Formula	Case	Method	Remark	Homogeneous-switching coercive field from the path's steepest slope, forward [MV/cm]	E_c,int from the path's maximum slope, backward direction [MV/cm]
Nb/N co-substituted polar orthorhombic HfO2, Nb at 6.25% of the cation sublattice and N at 3.12% of the anion sublattice	zero stress, single Hf30Nb2O62N2 SQS cell, homogeneous polarization switching with polar and spacer layers interchanged	LDA	the same calculation in r2SCAN+rVV10 missed its lab check; real films switch at far lower fields	19.4	19.8
Ge-doped polar orthorhombic ZrO2 (Pca2₁) with Ge on 6.25% of cation sites	(001) film with ε_xx = ε_yy = 0% in the film plane, one Zr30Ge2O64 SQS supercell, all polar units switched together via the tetragonal phase	r2SCAN	the same calculation in r2SCAN+rVV10 missed its lab check; real films switch at far lower fields	7.4	5.7
wurtzite GaN doped with Ge (18.8% of cation sites), charge-compensated by cation vacancies (6.25% of cation sites)	zero external stress, single Ga36Ge9N48 SQS cell, concerted ferroelectric switching via layered hexagonal geometry	LDA	the same calculation in r2SCAN+rVV10 missed its lab check; real films switch at far lower fields	37.8	36.8
polar orthorhombic (Pca21) HfO2 with Ce on 12.5% of the cation sites, with the dopants filling adjacent cation planes in turn, normal to the polar phase's c axis	stress-free, Hf28Ce4O64 cell, uniform polarization reversal through the tetragonal structure	PBEsol	the same calculation in r2SCAN+rVV10 missed its lab check; real films switch at far lower fields	12.1	12.0
polar orthorhombic (space group No. 29) HfO2 co-substituted with Al (12.5% of cation sites) and Ti (6.25% of cation sites) plus compensating O-site vacancies (3.12% of O sites)	fully relaxed, one Hf26Al4Ti2O62 SQS, uniform shift-across (SA) switching path through Pbcm, O passing through the cation planes	r2SCAN+rVV10	this method missed its lab check; the polar phase is strongly distorted; real films switch at far lower fields	15.7	14.2
polar o-phase HfO2 with Zr replacing 75% of the cations plane by plane, in adjacent cation planes normal to its a axis	Pbcm-mediated uniform switching, O displaced through the metal planes, Zr24Hf8O64 supercell, no external stress	r2SCAN	the same calculation in r2SCAN+rVV10 missed its lab check; real films switch at far lower fields	15.5	15.5
polar orthorhombic (Pca21) Hf0.5Zr0.5O2	(111) film at -3% biaxial strain, one quasi-random Hf16Zr16O64 cell, uniform polarization reversal with the polar and spacer layers swapping roles	r2SCAN	the same calculation in r2SCAN+rVV10 missed its lab check; real films switch at far lower fields	12.8	12.4
wurtzite ZnO with Mg on 75% of the cation sites	stress-free, one quasi-random Mg36Zn12O48 cell, uniform polarization reversal through the layered hexagonal structure	r2SCAN+rVV10	this method missed its lab check; the path passes a structure below both polar states; real films switch at far lower fields	13.0	13.2
polar Pca2₁ ZrO2 containing Sr on 3.12% of cation sites together with compensating O-site vacancies on 1.56% of O sites	Zr31SrO63 SQS (one configuration), (111) film strained biaxially by -1%, collective polarization reversal with role reversal of polar and spacer layers	r2SCAN+rVV10	this method missed its lab check; real films switch at far lower fields	8.7	5.9
polar Pca2₁ Hf0.5Zr0.5O2 containing Mg on 3.12% of cation sites together with compensating O-site vacancies on 1.56% of O sites	(001) film with ε_xx = ε_yy = 0% in the film plane, one Zr16Hf15MgO63 SQS supercell, all polar units switched together via the tetragonal phase	PBEsol	the same calculation in r2SCAN+rVV10 missed its lab check; real films switch at far lower fields	11.0	10.1
ZrO2 (polar orthorhombic, No. 29) doped with Lu and Ta on 12.5% and 12.5% of the cation sites respectively	zero stress, single Zr24Lu4Ta4O64 SQS cell, homogeneous polarization switching with polar and spacer layers interchanged	r2SCAN	the same calculation in r2SCAN+rVV10 missed its lab check; another path to the same state is lower; real films switch at far lower fields	9.8	10.5
Yb-doped wurtzite AlN with Yb on 33.3% of cation sites	zero external stress, single Al32Yb16N48 SQS cell, concerted ferroelectric switching via layered hexagonal geometry	r2SCAN	the same calculation in r2SCAN+rVV10 missed its lab check; real films switch at far lower fields	21.1	21.3
polar orthorhombic (Pca21) Hf0.5Zr0.5O2 with Yb on 6.25% of the cation sites and compensating vacancies on 1.56% of the O sites	stress-free, one quasi-random Hf15Zr15Yb2O63 cell, uniform polarization reversal with the polar and spacer layers swapping roles	PBEsol	the same calculation in r2SCAN+rVV10 missed its lab check; real films switch at far lower fields	10.2	9.5
Y-doped wurtzite Al0.75Sc0.25N with Y on 12.5% of cation sites	zero external stress, single Al30Sc12Y6N48 SQS cell, concerted ferroelectric switching via layered hexagonal geometry	LDA	the same calculation in r2SCAN+rVV10 missed its lab check; real films switch at far lower fields	10.9	11.0
polar orthorhombic HfO2 containing Si on 3.12% of cation sites and uncompensated V_O on 3.12% of O sites	fully relaxed, one Hf31SiO62 SQS, uniform shift-across (SA) switching path through Pbcm, O passing through the cation planes	r2SCAN+rVV10	this method missed its lab check; real films switch at far lower fields	17.8	18.1
B-doped wurtzite GaN with B on 4.17% of cation sites	zero external stress, single Ga46B2N48 SQS cell, concerted ferroelectric switching via layered hexagonal geometry	LDA	the same calculation in r2SCAN+rVV10 missed its lab check; real films switch at far lower fields	39.1	39.1
polar orthorhombic (Pca21) HfO2 with In on 6.25% of the cation sites and Ta on 6.25% of the cation sites	stress-free, one quasi-random Hf28In2Ta2O64 cell, uniform polarization reversal with oxygen crossing the cation planes, through Pbcm	LDA	the same calculation in r2SCAN+rVV10 missed its lab check; real films switch at far lower fields	18.0	17.9
polar orthorhombic (space group No. 29) ZrO2 co-substituted with Y (12.5% of cation sites) and Ti (6.25% of cation sites) plus compensating O-site vacancies (3.12% of O sites)	fully relaxed, one Zr26Y4Ti2O62 SQS, uniform shift-across (SA) switching path through Pbcm, O passing through the cation planes	LDA	the same calculation in r2SCAN+rVV10 missed its lab check; the polar phase is strongly distorted; real films switch at far lower fields	16.6	22.5
B-doped wurtzite Al0.67Sc0.33N with B on 16.7% of cation sites	biaxially strained (+1%) (0001) film, single Al24Sc16B8N48 SQS, coherent polarization reversal through the layered hexagonal phase	PBEsol	the same calculation in r2SCAN+rVV10 missed its lab check; real films switch at far lower fields	24.6	19.7
ZrO2 (polar orthorhombic, No. 29) doped with Y and Nb on 12.5% and 12.5% of the cation sites respectively	zero stress, single Zr24Y4Nb4O64 SQS cell, homogeneous polarization switching with polar and spacer layers interchanged	r2SCAN	the same calculation in r2SCAN+rVV10 missed its lab check; real films switch at far lower fields	5.0	7.8
GaN (wurtzite), Mg content 25% and Si content 25% of cation sites	zero external stress, single Ga24Mg12Si12N48 SQS cell, concerted ferroelectric switching via layered hexagonal geometry	LDA	the same calculation in r2SCAN+rVV10 missed its lab check; real films switch at far lower fields	41.0	40.5
Hf0.5Zr0.5O2 (polar orthorhombic, No. 29) doped with In and Nb on 12.5% and 12.5% of the cation sites respectively	fully relaxed, one Hf12Zr12In4Nb4O64 SQS, uniform shift-across (SA) switching path through Pbcm, O passing through the cation planes	LDA	the same calculation in r2SCAN+rVV10 missed its lab check; real films switch at far lower fields	16.5	15.2
Te-doped polar orthorhombic Hf0.5Zr0.5O2 (Pca2₁) with Te on 6.25% of cation sites	zero stress, single Hf15Zr15Te2O64 SQS, homogeneous polarization switching via the tetragonal phase	r2SCAN	the same calculation in r2SCAN+rVV10 missed its lab check; real films switch at far lower fields	21.3	16.2
B-doped wurtzite AlN with B on 16.7% of cation sites	biaxially strained (-2%) (0001) film, single Al40B8N48 SQS, coherent polarization reversal through the layered hexagonal phase	LDA	the same calculation in r2SCAN+rVV10 missed its lab check; real films switch at far lower fields	46.2	46.1